Relaxed structures from a DFT study of interstitial N in InAlP2 (P-4m2)

They can include metastable forms and reference structures, such as a clean host or a free molecule. Learned potentials proposed many of the starting structures, and made any amorphous part.

A periodic cell (Al24In24NP48, charge +1, atomic moments summing to 1.1 μB), relaxed in r2SCAN with forces of up to 0.30 eV/Å left:
97
Lattice="0 8.0328 11.3876 8.0328 -12.0491 0 8.0328 12.0491 0" pbc="T T T"
In 4.012 0.019 0.033
In 12.07 0.027 0.033
In 4.004 3.997 0.025
In 12.066 3.997 0.028
P 8.001 -10.041 0.802
P 8.035 -6.019 1.536
P 4.019 -2.011 1.544
P 8.038 -1.994 1.547
P 12.057 -2.007 1.54
P 4.02 6.028 1.535
P 8.038 6.013 1.526
P 12.056 6.031 1.534
P 8.034 10.044 1.541
P 3.85 2.008 1.598
P 8.034 2.004 1.558
P 12.222 2.015 1.606
N 8.031 -10.043 2.435
Al 6.014 -6.021 2.834
Al 10.056 -6.023 2.831
Al 6.024 -2.005 2.837
Al 10.049 -2.008 2.836
Al 5.963 2.013 2.819
Al 10.103 2.009 2.817
Al 6.031 6.031 2.823
Al 10.044 6.028 2.823
Al 6.015 10.042 2.843
Al 10.053 10.039 2.838
Al 1.828 2.005 3.031
Al 14.239 2.006 3.041
P 6.029 -4.016 4.121
P 10.044 -4.02 4.119
P 6.016 0.009 4.115
P 10.05 0.007 4.114
P 6.035 4.021 4.106
P 10.045 4.017 4.104
P 6.043 8.032 4.122
P 10.035 8.03 4.119
P 1.994 4.058 4.177
P 14.087 4.065 4.18
P 6.041 12.004 4.197
P 10.021 12.004 4.186
In 8.034 0.022 5.648
In 8.037 -4.023 5.667
In 4.029 -0.003 5.684
In 12.03 -0.006 5.693
In 4.043 4.021 5.658
In 8.041 4.035 5.661
In 12.037 4.026 5.657
In 4.028 8.038 5.662
In 8.039 8.037 5.691
In 12.046 8.031 5.663
In 8.04 16.088 5.75
In 8.035 11.999 5.761
P 8.035 -2.001 7.197
P 3.997 2.021 7.203
P 8.035 2.023 7.204
P 12.074 2.026 7.203
P 4.052 6.021 7.2
P 8.035 6.032 7.238
P 12.026 6.019 7.206
P 4.033 10.033 7.229
P 12.039 10.035 7.221
P 8.038 -5.998 7.261
P 8.034 10.003 7.29
P 8.032 14.044 7.26
Al 6.026 -2.002 8.471
Al 10.042 -2.004 8.474
Al 6.003 2.058 8.466
Al 10.066 2.06 8.464
Al 2.057 5.991 8.48
Al 6.03 6.035 8.538
Al 10.043 6.037 8.535
Al 14.024 5.994 8.483
Al 10.047 14.047 8.541
Al 6.019 14.051 8.546
Al 6.019 10.028 8.561
Al 10.052 10.031 8.555
P 5.95 0.036 9.733
P 10.121 0.039 9.729
P 2.099 8.011 9.74
P 13.984 8.016 9.741
P 2.023 4.016 9.819
P 6.032 4.021 9.823
P 10.05 4.023 9.819
P 14.056 4.021 9.825
P 6.009 12.04 9.845
P 10.065 12.039 9.845
P 6.017 8.03 9.858
P 10.07 8.033 9.852
In 8.037 0.329 11.075
In 8.045 19.756 11.071
In 4.025 4.022 11.374
In 12.051 4.022 11.375
In 8.042 4.056 11.37
In 8.045 8.049 11.379
In 8.036 12.026 11.372
In 8.043 16.04 11.363

A periodic cell (Al24In24NP48, atomic moments summing to 0.5 μB), relaxed in r2SCAN with forces of up to 0.20 eV/Å left:
97
Lattice="0 8.0328 11.3876 8.0328 -12.0491 0 8.0328 12.0491 0" pbc="T T T"
In 3.989 0.034 0.033
In 12.095 0.027 0.03
In 3.988 3.99 0.016
In 12.1 3.991 0.017
P 8.026 -10.039 0.846
P 8.043 -6.025 1.526
P 4.016 -2.008 1.538
P 8.043 -2.001 1.542
P 12.062 -2.01 1.543
P 4.019 6.026 1.53
P 8.041 6.019 1.526
P 12.062 6.025 1.535
P 8.037 10.048 1.532
P 3.837 2.017 1.615
P 8.043 2.011 1.555
P 12.24 2.01 1.61
N 8.035 -10.043 2.501
Al 6.032 -6.019 2.828
Al 10.051 -6.025 2.829
Al 6.027 -2.003 2.828
Al 10.051 -2.004 2.835
Al 5.964 2.007 2.804
Al 10.116 2.007 2.812
Al 6.031 6.026 2.819
Al 10.048 6.028 2.823
Al 6.029 10.044 2.84
Al 10.045 10.047 2.836
Al 1.789 2.005 3.049
Al 14.283 2.007 3.05
P 6.038 -4.011 4.121
P 10.048 -4.017 4.121
P 6.021 0.008 4.114
P 10.061 0.008 4.12
P 6.036 4.012 4.096
P 10.048 4.014 4.1
P 6.045 8.029 4.119
P 10.037 8.034 4.12
P 2.014 -0.05 4.201
P 2.013 4.067 4.187
P 14.072 4.073 4.184
P 6.031 11.999 4.203
In 8.043 -4.019 5.677
In 4.04 -0.008 5.699
In 8.039 0.027 5.655
In 12.04 -0.006 5.706
In 0.008 4.048 5.733
In 4.049 4.03 5.662
In 8.041 4.028 5.655
In 12.039 4.034 5.66
In 4.033 8.031 5.664
In 8.04 8.031 5.689
In 12.053 8.031 5.664
In 8.039 11.999 5.745
P 8.041 -1.993 7.204
P 4 2.026 7.204
P 8.039 2.03 7.212
P 12.08 2.035 7.205
P 4.06 6.023 7.209
P 8.041 6.024 7.236
P 12.023 6.024 7.212
P 4.028 10.024 7.229
P 12.05 10.027 7.226
P 8.043 14.05 7.247
P 8.044 -6.003 7.258
P 8.041 10.004 7.286
Al 6.032 -2.009 8.492
Al 10.046 -2.009 8.493
Al 6.003 2.054 8.475
Al 10.075 2.057 8.472
Al 2.058 5.995 8.485
Al 6.037 6.048 8.542
Al 10.043 6.045 8.544
Al 14.026 5.991 8.482
Al 6.03 14.044 8.539
Al 10.05 14.045 8.543
Al 6.018 10.029 8.554
Al 10.06 10.031 8.557
P 5.974 0.043 9.722
P 10.113 0.046 9.719
P 2.083 7.997 9.739
P 13.996 7.994 9.732
P 2.021 4.014 9.821
P 6.036 4.032 9.818
P 10.05 4.029 9.82
P 14.062 4.01 9.818
P 6.011 12.035 9.848
P 6.009 8.04 9.867
P 10.074 8.04 9.866
P 10.076 12.036 9.851
In 8.045 0.231 11.129
In 8.039 19.854 11.131
In 4.03 4.018 11.372
In 8.042 4.037 11.376
In 12.057 4.022 11.372
In 8.042 8.047 11.386
In 8.041 12.035 11.372
In 8.04 16.057 11.372

A periodic cell (Al24In24NP48, charge +2, atomic moments summing to 0.5 μB), relaxed in r2SCAN with forces of up to 0.20 eV/Å left:
97
Lattice="0 8.0328 11.3876 8.0328 -12.0491 0 8.0328 12.0491 0" pbc="T T T"
In 4.008 0.024 0.031
In 12.075 0.025 0.032
In 4 3.999 0.02
In 12.071 4.002 0.02
P 8.009 -10.038 0.793
P 8.04 -6.015 1.536
P 4.018 -2.01 1.545
P 8.038 -1.995 1.546
P 12.056 -2.009 1.547
P 4.015 6.029 1.538
P 8.036 6.019 1.535
P 12.056 6.031 1.54
P 8.035 10.042 1.541
P 3.851 2.014 1.607
P 8.04 2.012 1.558
P 12.22 2.014 1.608
N 8.029 -10.041 2.41
Al 6.019 -6.013 2.83
Al 10.053 -6.015 2.836
Al 6.025 -2.004 2.833
Al 10.046 -2.002 2.835
Al 5.969 2.009 2.81
Al 10.102 2.011 2.816
Al 6.026 6.033 2.822
Al 10.043 6.032 2.824
Al 6.017 10.044 2.84
Al 10.052 10.039 2.836
Al 1.837 2.004 3.032
Al 14.227 2.013 3.038
P 6.034 -4.012 4.126
P 10.044 -4.011 4.127
P 6.017 0.009 4.116
P 10.055 0.01 4.121
P 6.032 4.017 4.1
P 10.045 4.019 4.106
P 6.043 8.034 4.123
P 10.032 8.033 4.126
P 1.993 4.057 4.176
P 14.082 4.071 4.181
P 6.045 12.009 4.192
P 10.026 12.004 4.188
In 8.038 -4.018 5.671
In 4.031 -0.005 5.683
In 8.034 0.029 5.651
In 12.039 0.001 5.689
In 0.005 4.042 5.742
In 4.042 4.027 5.652
In 8.036 4.033 5.655
In 12.037 4.031 5.656
In 4.029 8.037 5.657
In 8.035 8.034 5.687
In 12.047 8.033 5.66
In 8.036 12.006 5.752
P 8.036 -1.992 7.205
P 3.987 2.024 7.203
P 8.032 2.03 7.216
P 12.073 2.029 7.212
P 4.059 6.023 7.202
P 8.04 6.027 7.238
P 12.028 6.024 7.214
P 4.031 10.033 7.223
P 12.04 10.034 7.221
P 8.043 -5.999 7.258
P 8.037 10.006 7.286
P 8.037 14.05 7.258
Al 6.026 -2.005 8.473
Al 10.043 -2.005 8.475
Al 5.994 2.065 8.465
Al 10.064 2.064 8.47
Al 2.058 5.989 8.473
Al 6.035 6.049 8.534
Al 10.043 6.046 8.538
Al 14.03 5.988 8.481
Al 6.023 14.047 8.543
Al 10.044 14.047 8.545
Al 6.016 10.034 8.552
Al 10.054 10.034 8.552
P 5.95 0.039 9.727
P 10.115 0.036 9.733
P 2.099 8.004 9.74
P 13.986 8.011 9.742
P 2.02 4.018 9.822
P 6.028 4.033 9.818
P 10.047 4.031 9.82
P 14.055 4.014 9.823
P 6.008 12.038 9.849
P 6.012 8.04 9.862
P 10.072 8.042 9.861
P 10.065 12.038 9.852
In 8.03 0.344 11.069
In 8.047 19.746 11.067
In 4.026 4.021 11.368
In 12.05 4.024 11.371
In 8.037 4.057 11.363
In 8.042 8.051 11.377
In 8.034 12.036 11.371
In 8.038 16.041 11.361

A periodic cell (Al24In24NP48, charge +1, atomic moments summing to 1.1 μB), relaxed in r2SCAN with forces of up to 0.35 eV/Å left:
97
Lattice="0 8.0328 11.3876 8.0328 -12.0491 0 8.0328 12.0491 0" pbc="T T T"
In 8.024 -8.021 0.013
In 4.015 -4.021 0.005
In 8.037 -4.019 0.004
In 4.006 -0.014 0.003
In 12.064 4.03 0.014
In 8.012 8.017 0.002
P 4.013 1.986 1.542
P 8.04 1.988 1.539
P 3.994 5.977 1.503
P 8.056 5.975 1.506
P 8.033 -10.035 1.552
P 8.035 -6.019 1.562
P 4.013 -2.018 1.554
P 8.032 -2.015 1.553
P 12.047 -2.007 1.554
P 12.05 2.014 1.552
P 12.052 6.031 1.563
P 8.031 10.042 1.553
Al 6.024 5.719 2.704
Al 6.025 -6.009 2.849
Al 10.05 -6.047 2.842
Al 6.022 -2.033 2.848
Al 6.026 1.902 2.826
Al 2.01 2.006 2.841
Al 10.04 2.006 2.842
Al 14.057 2.092 2.84
Al 10.032 6 2.842
Al 6.022 10.33 2.768
Al 10.034 -1.991 2.852
Al 10.041 10.06 2.852
N 6.015 7.15 3.798
P 6.024 -4.022 4.146
P 10.058 -4.016 4.126
P 2.017 0.006 4.149
P 10.039 0.005 4.147
P 6.028 3.856 4.136
P 2.006 4.009 4.14
P 10.054 4.008 4.141
P 10.027 8.032 4.123
P 6.029 -0.056 4.154
P 14.059 0.14 4.191
P 14.061 4.06 4.155
P 6.028 8.568 4.486
In 8.038 -8.016 5.698
In 8.027 -4.013 5.689
In 4.024 0.008 5.704
In 8.033 0.008 5.705
In 12.022 0.047 5.708
In 4.018 4.001 5.671
In 8.04 4.001 5.67
In 12.053 4.029 5.701
In 12.053 8.034 5.69
In 8.063 12.098 5.706
In 3.824 8.098 5.876
In 8.227 8.094 5.877
P 8.035 -6.01 7.242
P 8.028 -2.009 7.239
P 8.03 2.02 7.249
P 4.025 6.004 7.246
P 8.024 6.002 7.246
P 12.048 6.035 7.245
P 12.056 10.039 7.24
P 4.02 2.018 7.251
P 12.043 2.032 7.263
P 3.995 10.131 7.324
P 8.056 10.131 7.32
P 8.041 14.085 7.26
Al 6.026 -2.003 8.543
Al 6.025 2.016 8.549
Al 10.031 2.022 8.549
Al 2 6.019 8.546
Al 10.048 6.018 8.547
Al 14.057 6.033 8.538
Al 6.026 14.065 8.541
Al 10.049 14.074 8.549
Al 9.996 -1.989 8.575
Al 6.024 6.032 8.56
Al 6.025 10.053 8.586
Al 10.086 10.062 8.575
P 6.027 0.005 9.838
P 10.014 0.014 9.838
P 6.026 4.023 9.844
P 10.047 4.024 9.849
P 14.058 4.023 9.83
P 2.009 8.031 9.83
P 6.025 8.033 9.848
P 10.046 8.031 9.829
P 14.06 8.036 9.835
P 6.025 12.061 9.844
P 10.074 12.065 9.838
P 2.004 4.026 9.852
In 8.036 -4.002 11.378
In 12.068 4.003 11.386
In 8.046 8.02 11.386
In 12.051 8.048 11.377
In 3.992 12.004 11.354
In 8.06 12.008 11.353

A periodic cell (Al24In24NP48, charge +1, atomic moments summing to 1.1 μB), relaxed in r2SCAN with forces of up to 0.24 eV/Å left:
97
Lattice="0 8.0328 11.3876 8.0328 -12.0491 0 8.0328 12.0491 0" pbc="T T T"
In 8.049 -4.017 0.026
In 12.034 -4.018 0.001
In 8.041 0.004 0.027
In 4.019 4.02 0.007
P 3.482 -2.021 1.203
P 8.017 -10.037 1.542
P 12.055 -2.006 1.536
P 12.041 2.01 1.541
P 8.017 6.02 1.545
P 7.909 10.041 1.506
P 8.04 -6.029 1.554
P 8.172 -2.006 1.559
P 4.011 1.984 1.56
P 8.037 2.014 1.554
P 4.015 6.023 1.551
P 12.044 6.039 1.564
N 4.887 -1.9 1.9
Al 6.042 -6.01 2.849
Al 1.982 2.004 2.836
Al 6.04 2.001 2.85
Al 10.043 2.013 2.85
Al 14.041 2.01 2.841
Al 10.014 6.027 2.839
Al 10.045 -6.028 2.853
Al 10.116 -2.006 2.878
Al 6.015 6.022 2.852
Al 5.966 10.038 2.86
Al 9.763 10.039 2.927
Al 6.316 -1.986 2.995
P 2.013 -0.002 4.138
P 14.051 0 4.134
P 2.001 4.006 4.135
P 6.017 4.013 4.138
P 10.035 4.025 4.136
P 14.037 4.02 4.125
P 6.029 8.03 4.147
P 10.042 8.033 4.141
P 6.067 -4.028 4.176
P 10.059 -4.023 4.155
P 6.085 0.041 4.2
P 10.059 0.011 4.153
In 8.067 -4.024 5.723
In 4.038 -0.01 5.692
In 8.081 0.042 5.738
In 12.059 0.008 5.706
In 4.009 4.008 5.683
In 8.027 4.022 5.684
In 12.041 4.02 5.69
In 16.045 4.008 5.669
In 4.027 8.028 5.704
In 8.025 8.025 5.709
In 12.067 8.056 5.694
In 8.014 12.043 5.686
P 8.009 -6.044 7.233
P 8.015 -1.993 7.236
P 4.01 2.007 7.237
P 12.04 2.014 7.243
P 4.006 6.013 7.241
P 8.023 6.02 7.247
P 12.031 6.034 7.226
P 4.017 10.039 7.247
P 8.028 10.043 7.24
P 12.037 10.051 7.245
P 8.003 14.046 7.218
P 8.04 2.04 7.267
Al 6.01 -1.997 8.536
Al 10.017 -1.966 8.505
Al 6.022 2.007 8.537
Al 1.982 6.016 8.495
Al 6.009 6.018 8.527
Al 10.033 6.028 8.538
Al 14.031 6.025 8.528
Al 6.026 10.045 8.538
Al 10.03 10.041 8.54
Al 10.008 14.016 8.49
Al 6.006 14.053 8.534
Al 10.044 2.022 8.553
P 6.021 0.007 9.837
P 10.044 0.007 9.841
P 6.043 4.023 9.842
P 10.033 4.026 9.837
P 14.028 4.014 9.819
P 6.043 8.02 9.832
P 10.018 8.036 9.828
P 14.028 8.038 9.816
P 1.908 8.051 9.753
P 6.021 12.047 9.837
P 10.034 12.048 9.834
P 9.942 16.038 9.754
In 3.945 3.82 11.196
In 3.945 8.214 11.197
In 8.03 0.006 11.382
In 12.026 8.038 11.377
In 16.014 8.058 11.374
In 8.028 12.044 11.383
In 12.045 12.046 11.385
In 7.981 16.04 11.376

A periodic cell (Al24In24NP48, charge +1, atomic moments summing to 1.1 μB), relaxed in r2SCAN with forces of up to 0.17 eV/Å left:
97
Lattice="0 8.0328 11.3876 8.0328 -12.0491 0 8.0328 12.0491 0" pbc="T T T"
In 8.025 -8.034 0.011
In 8.044 -4.024 0.005
In 12.032 -4.022 0.04
In 12.034 -0.006 0.039
In 8.03 4.01 0.006
P 8.53 10.026 1.198
P 4.123 -2.015 1.501
P 8.007 -2.012 1.54
P 4.019 2.007 1.544
P 12.055 6.011 1.547
P 8.023 -10.07 1.561
P 8.025 -6.03 1.558
P 11.899 -2.014 1.574
P 8.028 2.005 1.551
P 12.032 2.01 1.558
P 3.997 6.011 1.56
P 8.023 6.035 1.569
N 7.156 10.078 1.953
Al 2.015 1.998 2.834
Al 6.023 2.008 2.846
Al 10.052 6.02 2.839
Al 6.021 -6.033 2.855
Al 10.022 -6.034 2.86
Al 6.058 -2.015 2.864
Al 9.944 -2.014 2.884
Al 10.024 2.008 2.858
Al 14.024 1.995 2.853
Al 5.989 6.032 2.856
Al 10.295 10.03 2.917
Al 5.708 10.044 3.03
P 1.986 -0.01 4.134
P 6.018 -0.002 4.138
P 2.006 3.999 4.139
P 6.04 4.016 4.134
P 10.042 4.02 4.142
P 14.063 4.006 4.141
P 10.026 8.026 4.139
P 6.011 -4.026 4.15
P 10.005 -4.031 4.162
P 10 0.003 4.158
P 13.985 0.036 4.207
P 5.961 8.001 4.202
In 8.006 -4.027 5.714
In 4.013 -0.016 5.681
In 8.003 0.004 5.715
In 11.984 0.043 5.736
In 4.027 4.003 5.672
In 8.039 4.017 5.698
In 12.053 4.016 5.69
In 3.957 8.011 5.741
In 8.007 8.045 5.697
In 12.042 8.02 5.706
In 8.002 12.028 5.695
In 8.036 16.046 5.693
P 8.031 -6.044 7.249
P 4.039 1.99 7.215
P 4.031 5.991 7.245
P 8.046 6.028 7.236
P 12.053 6.015 7.249
P 8.031 10.039 7.25
P 12.037 10.034 7.239
P 4.021 10.056 7.233
P 8.031 14.043 7.244
P 8.017 -2.014 7.255
P 8.031 2.012 7.251
P 12.029 2.034 7.273
Al 6.004 -2.01 8.541
Al 10.054 -1.972 8.504
Al 6.03 1.995 8.538
Al 2.021 6.005 8.502
Al 6.044 6.019 8.534
Al 10.044 6.023 8.547
Al 14.061 6.013 8.539
Al 6.022 10.046 8.538
Al 10.038 10.032 8.545
Al 6.011 14.046 8.54
Al 10.067 14.009 8.49
Al 10.025 2.019 8.562
P 6.022 -0.01 9.842
P 10.03 0.001 9.842
P 2.102 3.977 9.762
P 6.055 4.007 9.821
P 10.048 4.023 9.846
P 14.028 4.014 9.844
P 2.105 8.045 9.751
P 6.053 8.033 9.818
P 10.055 8.028 9.836
P 14.029 8.017 9.842
P 6.023 12.049 9.842
P 10.036 12.041 9.835
In 8.103 -3.831 11.187
In 8.098 15.854 11.193
In 4.066 3.981 11.376
In 8.048 8.034 11.385
In 4.063 8.053 11.372
In 4.01 12.049 11.384
In 12.043 12.039 11.382

A periodic cell (Al12In12NP24, atomic moments summing to 0.5 μB), relaxed in r2SCAN with forces of up to 0.36 eV/Å left:
49
Lattice="-4.0164 -8.0328 -5.6938 4.0164 -8.0328 5.6938 -8.0328 4.0164 5.6938" pbc="T T T"
Al -6.08 -5.931 -2.856
Al -2.235 -5.853 -2.721
P -2.001 -12.106 -1.554
P -6.052 -7.969 -1.605
N -2.569 -7.133 -1.484
P -6.074 -3.944 -1.515
P -2.033 -3.871 -1.473
P -1.744 -8.547 -1.355
In 0.012 -15.995 0.02
In -3.998 -11.936 0
In -4.117 -7.763 -0.015
In -0.022 -4.006 0.029
In -4.055 -3.884 0.034
In -8.072 -3.952 0.064
P -0.084 -13.964 1.523
P -3.99 -9.881 1.494
P -8.001 -6.029 1.522
P -0.009 -1.968 1.545
P -0.012 -6.009 1.586
P -4.037 -5.873 1.617
P -4.076 -1.904 1.603
P 0.045 -10.083 1.674
P -8.168 -1.992 1.692
Al -10.028 -6.213 2.738
Al -5.999 -9.961 2.833
Al -2.021 -1.96 2.836
Al -2.019 -9.976 2.869
Al 2.04 -9.974 2.921
Al -6.036 -5.964 2.893
Al -2.019 -5.987 2.887
Al -6.094 -1.946 2.897
P -6.023 -11.965 4.147
P -1.978 -3.955 4.134
P -6.01 -7.976 4.166
P -2.042 -7.989 4.19
P 2.001 -7.985 4.188
P -5.993 -3.961 4.182
P -6.057 0.066 4.167
In -8.034 -7.968 5.68
In -0.019 -7.945 5.725
In -3.963 -3.985 5.699
In -4.011 0.008 5.661
In -4.043 -8.032 5.786
In -7.861 -4.074 5.874
P -0.046 -5.915 7.248
P -4.002 -1.975 7.244
P -4.023 -5.974 7.275
Al -6.011 -2.024 8.55
Al -2.027 -5.953 8.569

A periodic cell (Al12In12NP24, atomic moments summing to 0.6 μB), relaxed in r2SCAN with forces of up to 0.27 eV/Å left:
49
Lattice="-4.0164 -8.0328 -5.6938 4.0164 -8.0328 5.6938 -8.0328 4.0164 5.6938" pbc="T T T"
Al -5.997 -5.701 -2.976
N -6.005 -6.894 -1.664
P -2.002 -12.013 -1.574
P -2.039 -8.001 -1.566
P -1.98 -3.992 -1.577
P -6.028 -8.458 -1.277
In -4.005 -4.013 -0.053
In -0.004 -16.018 -0.004
In -4.012 -12.005 -0.033
In -7.973 -4.014 -0.027
In -3.937 -8.078 0.123
P 0.04 -13.967 1.483
P 0.024 -9.972 1.522
P -8.009 -6.01 1.55
P -4.009 -5.995 1.528
P 0.005 -5.979 1.532
P -4.008 -2.014 1.52
P 0.013 -1.98 1.524
P -3.977 -10.079 1.623
P -8.009 -2.014 1.557
Al -10.035 -5.992 2.83
Al -5.999 -6.006 2.837
Al -2.002 -5.998 2.829
Al -2.005 -2.133 2.778
Al -10.036 -1.972 2.823
Al -5.991 -2.001 2.84
Al -6.001 -10.044 2.887
Al -1.955 -9.901 2.852
Al 1.978 -6.025 2.88
P -1.974 -11.835 4.115
P -5.984 -8.006 4.124
P -6.003 -4.002 4.134
P -2.017 -4.045 4.146
P -5.95 0.007 4.136
P -6.004 -12.046 4.172
P 1.996 -8.026 4.154
P -1.99 -7.947 4.154
In -8.002 -7.952 5.646
In -3.996 -8.033 5.709
In 0.014 -8.01 5.713
In -8.027 -3.959 5.657
In -4.014 -4.034 5.713
In -7.991 0.038 5.653
In -4.078 -0.084 5.859
P 0.003 -5.965 7.204
P -3.986 -6.032 7.268
P -4.033 -2.091 7.35
Al -6.01 -5.997 8.529
Al -1.962 -5.998 8.549

A periodic cell (Al12In12NP24, atomic moments summing to 0.5 μB), relaxed in r2SCAN with forces of up to 0.41 eV/Å left:
49
Lattice="-4.0164 -8.0328 -5.6938 4.0164 -8.0328 5.6938 -8.0328 4.0164 5.6938" pbc="T T T"
In -3.99 -8.054 -5.642
Al -5.973 -6.042 -2.849
P -2.009 -8.198 -1.581
P -6 -8.05 -1.565
P -6.026 -4.032 -1.574
P -1.993 -12.088 -1.525
N -1.49 -4.966 -1.52
P -2.225 -3.509 -1.327
In -8.044 -4.087 -0.063
In -4.012 -12.041 0.011
In -0.026 -8.079 -0.036
In -3.991 -8.027 -0.019
In -4.189 -3.912 0.17
P -0.01 -10.047 1.54
P -8.038 -6.071 1.518
P -4.013 -6.02 1.544
P -7.983 -2.088 1.464
P -0.014 -2.103 1.512
P 0.102 -14.071 1.626
P -4.015 -10.027 1.553
P 0.004 -6.116 1.588
P -4.052 -1.915 1.656
Al -6.034 -10.045 2.83
Al -10.047 -6.135 2.815
Al -6.037 -6.038 2.828
Al -1.991 -2.03 2.848
Al -2.006 -10.041 2.851
Al -2.012 -6.036 2.855
Al 2.02 -6.02 2.863
Al -9.874 -2.18 2.881
Al -6.065 -1.996 2.862
P -6.056 -12.051 4.122
P -6.036 -8.042 4.124
P -6.039 -4.025 4.122
P -2.001 -4.031 4.14
P -6.043 0.01 4.131
P -2.017 -8.039 4.151
P 2.02 -7.952 4.199
In -8.004 -8.075 5.723
In -4.039 -8.072 5.685
In -0.019 -8.005 5.715
In -4.025 -4.037 5.67
In -7.99 -0.178 5.689
In -4.005 -0.037 5.657
P -4.021 -6.044 7.224
P -4.025 -2.031 7.226
P 0.017 -6.004 7.271
Al -2.019 -6.016 8.533
Al -6.03 -5.818 8.47

A periodic cell (Al12In12NP24, charge +3), relaxed in r2SCAN with forces of up to 0.74 eV/Å left:
49
Lattice="-4.0164 -8.0328 -5.6938 4.0164 -8.0328 5.6938 -8.0328 4.0164 5.6938" pbc="T T T"
Al -6.041 -6.013 -2.873
P -2.029 -12.113 -1.626
P -2.026 -8.086 -1.608
P -6.059 -4.07 -1.563
P -2.051 -4.093 -1.587
P -6.056 -7.953 -1.531
In -3.994 -8.082 -0.058
In -8.055 -4.076 -0.01
In -4.028 -4.084 -0.038
In -0.066 -4.083 -0.041
In -3.726 -12.143 0.189
P -0.038 -14.112 1.518
P -4.054 -10.063 1.532
P -0.025 -10.101 1.495
P -8.058 -6.079 1.535
P -4.049 -6.092 1.505
P -0.017 -6.111 1.488
P -8.059 -2.08 1.534
P -4.06 -2.053 1.518
P -0.016 -2.058 1.519
Al -2.041 -1.552 2.533
Al -2.031 -6.355 2.71
Al -2.002 -10.151 2.817
Al 1.955 -10.138 2.826
Al -10.052 -6.054 2.813
Al -6.046 -6.121 2.801
Al 1.954 -6.124 2.811
Al -10.068 -2.063 2.801
Al -6.066 -2.019 2.825
Al -6.047 -10.118 2.851
N -2.022 -4.857 3.787
P -6.035 -12.119 4.117
P -2.075 -8.202 4.128
P -6.053 -8.104 4.102
P 1.976 -8.119 4.094
P -6.025 -4.073 4.052
P -6.074 -0.048 4.128
P -2.008 -3.425 4.326
In -0.046 -8.084 5.594
In -8.056 -4.106 5.611
In -8.032 -8.095 5.654
In -4.075 -8.139 5.669
In -4.089 -0.015 5.664
In -4.356 -4.113 5.892
P -4.051 -6.15 7.243
P -0.052 -6.145 7.239
P -4.022 -2.018 7.23
Al -2.055 -6.08 8.546
In -4.041 -4.019 11.31

A periodic cell (Al24In24NP48, charge +3), relaxed in r2SCAN with forces of up to 0.25 eV/Å left:
97
Lattice="0 8.0328 11.3876 8.0328 -12.0491 0 8.0328 12.0491 0" pbc="T T T"
In 8.036 -4.065 0.021
In 4.024 -4.016 0.008
In 12.045 -4.019 0.008
In 4.042 -0.048 0.012
In 8.034 -0.034 0.011
In 12.019 -0.05 0.005
In 4.042 4.05 0.012
In 8.032 4.035 0.012
In 12.022 4.054 0.007
In 8.035 8.072 0.024
N 8.009 -10.047 1.062
P 4.129 2.002 1.516
P 8.023 2.001 1.527
P 11.911 2 1.508
P 8.034 -6.127 1.565
P 4.031 -2.022 1.571
P 8.032 -2.045 1.559
P 12.035 -2.021 1.569
P 4.031 6.028 1.566
P 8.032 6.046 1.556
P 12.033 6.029 1.563
P 8.036 10.13 1.568
P 8.007 -10.042 2.61
Al 6.004 -6.016 2.826
Al 10.059 -6.018 2.831
Al 6.007 10.022 2.829
Al 10.06 10.022 2.836
Al 6.037 -2.029 2.862
Al 10.027 -2.029 2.86
Al 6.089 2.004 2.871
Al 9.955 2.002 2.868
Al 6.037 6.031 2.86
Al 10.026 6.03 2.859
Al 2.571 2.005 3.197
Al 13.451 2.005 3.195
P 6.032 -4.039 4.147
P 10.035 -4.038 4.146
P 10.031 -0.01 4.15
P 6.036 8.041 4.142
P 10.033 8.037 4.146
P 2.001 -0.025 4.184
P 6.035 -0.01 4.151
P 14.076 -0.016 4.17
P 2.009 4.035 4.189
P 6.038 4.015 4.154
P 10.03 4.012 4.152
P 14.072 4.027 4.173
In 8.033 -4.019 5.696
In 8.033 -0.012 5.721
In 8.034 4.011 5.728
In 4.022 8.021 5.673
In 8.033 8.022 5.701
In 12.047 8.022 5.677
In 4.089 -0.018 5.765
In 11.98 -0.014 5.761
In 4.094 4.031 5.775
In 11.976 4.023 5.769
In 8.037 12.058 5.793
In 8.037 16.055 5.791
P 4.035 10.008 7.246
P 8.031 -6.007 7.269
P 8.033 -2.024 7.255
P 4.016 2.003 7.277
P 8.032 1.994 7.263
P 12.05 1.999 7.278
P 8.03 6.023 7.256
P 12.052 6.043 7.264
P 4.014 6.052 7.271
P 8.03 10.018 7.261
P 12.032 10.006 7.251
P 8.032 14.057 7.304
Al 6.014 -2.017 8.523
Al 10.049 -2.014 8.523
Al 6.035 2.008 8.565
Al 10.026 2.006 8.565
Al 2.005 6.015 8.562
Al 6.035 6.015 8.562
Al 10.025 6.01 8.556
Al 14.055 6.014 8.56
Al 6.028 10.032 8.562
Al 10.033 10.033 8.56
Al 6.016 14.06 8.589
Al 10.047 14.061 8.586
P 5.987 -0.03 9.838
P 10.079 -0.031 9.84
P 2.047 8.049 9.84
P 6.032 8.024 9.848
P 10.032 8.02 9.839
P 14.017 8.049 9.839
P 6.031 12.041 9.847
P 10.033 12.043 9.845
P 2.009 4.024 9.863
P 6.033 4.005 9.857
P 10.038 4.004 9.855
P 14.06 4.025 9.863
In 8.033 -4.041 11.279
In 8.031 0.009 11.279
